CsBi2Br7 (space group P-1) was studied in r2SCAN+rVV10, where its formation energy equals -1.10 eV/atom.
Within r²SCAN, MnAl₂ (space group I4/mmm) is found to have a formation energy of -0.20 eV/atom.
Within r²SCAN, YSiH (space group Pnma) is found to have a formation energy of -0.76 eV/atom.
PbP (space group Pmma) was studied in r²SCAN, where its formation energy equals 0.03 eV/atom.
Within r2SCAN+rVV10, CaCuSbAs (space group P4/nmm) is found to have a formation energy of -0.63 eV/atom.
Na2AgSn (space group R3m) was studied in r²SCAN, where its formation energy equals -0.16 eV/atom.
Within r²SCAN, Li2Te (space group Pnma) is found to have a formation energy of -1.15 eV/atom. When Li2Te (Fm-3m) is measured, the formation enthalpy is -85 kcal/mol (298 K).
TlF (space group Pm-3m) was studied in r²SCAN, where its formation energy equals -1.77 eV/atom. When TlF (Pbcm) is measured, the formation enthalpy is -324.7 kJ/mol (298 K).
Fe₄AlB₄ (space group Immm) was studied in r²SCAN, where its formation energy equals -0.29 eV/atom.
Within r²SCAN, YSbF₆ (space group Pm) is found to have a formation energy of -3.41 eV/atom.
Sr3Tl5 (space group Cmcm) was studied in r²SCAN, where its formation energy equals -0.44 eV/atom.
Within r²SCAN, B20 AuBe is found to have a formation energy of -0.13 eV/atom.
Zr₆RuTe₂ (space group P-62m) was studied in r2SCAN+rVV10, where its formation energy equals -0.68 eV/atom.
Within r²SCAN, BaTaN₂ (space group P4/nmm) is found to have a formation energy of -1.18 eV/atom.
Within r²SCAN, TiSb₂O₅ (space group C2/c) is found to have a formation energy of -2.06 eV/atom.
Within r²SCAN, KNi₂S₃ (space group R-3m) is found to have a formation energy of -0.75 eV/atom.
YRh₃Ga₂ (space group Imma) was studied in r2SCAN+rVV10, where its formation energy equals -0.83 eV/atom.
NiGe₃P₄ (space group I-42m) was studied in r²SCAN, where its formation energy equals -0.17 eV/atom.
CuScS₂ (space group P2₁/m) was studied in r²SCAN, where its formation energy equals -1.44 eV/atom.
Within r²SCAN, LiZn₂BS₄ (space group Pmn2₁) is found to have a formation energy of -0.94 eV/atom.
Within PBEsol, MgHf₃S₆ (space group C2/m) is found to have a formation energy of -1.58 eV/atom.
Within r²SCAN, Mg2NiZn3 (space group P63/mmc) is found to have a formation energy of -0.23 eV/atom.
rocksalt cadmium sulphide (space group Fm-3m) was studied in HSE06+D3, where its formation energy equals -0.70 eV/atom. In the lab, CdS (ZnS type) shows a formation enthalpy of -162 kJ/mol.
Within r²SCAN, YCH (space group C2/m) is found to have a formation energy of -0.60 eV/atom.
WTeO5 (space group P21) was studied in r2SCAN+rVV10, where its formation energy equals -1.79 eV/atom.
SnBrF (space group P2₁2₁2₁) was studied in r2SCAN+rVV10, where its formation energy equals -1.60 eV/atom.
Within r²SCAN, CdI2-type calcium iodide (space group P-3m1) is found to have a formation energy of -1.87 eV/atom. In experiments on it, the formation enthalpy is -533.5 kJ/mol (single crystal, 298 K).
LaAcF6 (space group Pm-3) was studied in r²SCAN, where its formation energy equals -4.43 eV/atom.
TlTaCl6 (space group C2/c) was studied in r2SCAN+rVV10, where its formation energy equals -1.60 eV/atom.
Within r²SCAN, LiAlGe (space group F-43m) is found to have a formation energy of -0.36 eV/atom.
BaAlGeH (space group P3m1) was studied in HSE06, where its formation energy equals -0.60 eV/atom.
CaTe₂Br (space group Cmcm) was studied in r2SCAN+rVV10, where its formation energy equals -1.27 eV/atom.